Simulation summary

Compound; Space group; Case; Theory; Remark; Result
tetragonal SrC2; -; uniaxial strain ε = +3% along [110]; GW (G0W0@PBE); -; calculated direct gap Eg,dir 4.382 eV
K2FeCoSe4; C2; +2.4% biaxial strain in the (001) plane, other dimensions held; DFT (PBE); -; net spin moment 0.13 Bohr magnetons per atom
Sr2TiRuO6; P4/mmm; -; DFT (PBEsol); -; softest optical mode frequency at q = 0 (negative if unstable) 97.47 cm^-1
Ba1 Ca1 Mn2 O6; P-6m2, no. 187; -; DFT (r2SCAN); -; maximum site-projected spin moment 2.831 Bohr magnetons
Li7 Pb2; Cmmm, no. 65; uniaxial strain ε = +0.75% along [100]; DFT (r2SCAN); -; average DOS within approximately ±0.4 eV of the Fermi level 0.175 states/eV per atom
Ni3 Pd3 Sn2; Pmm2, no. 25; -; DFT (r2SCAN); -; average DOS within approximately ±0.2 eV of the Fermi level 0.521 states/eV per atom
Au1 Sn2; Fm-3m, no. 225; -; rev-vdW-DF2; -; "average DOS within approximately ±0.2 eV of the Fermi level 0.582 states/eV per atom; mean magnitude of the group velocity on the Fermi surface 9.138 10⁵ m/s"
Ag1 Li1 Se1; P21, no. 4; (001)-plane biaxial strain: +0.5%; PET-OMat-S+D3(BJ) (machine-learned potential); doubtful; volume 17.8 Å³/atom